With DFT-PBEsol, we obtain for perovskite KMgF3 in Pm-3m a frequency of the lowest Γ-point optical mode (negative values denote imaginary frequencies) of 143.2 1/cm.

With DFT-PBEsol, we obtain for Al2As2InN in No. 119 a bulk modulus K of 85 GPa.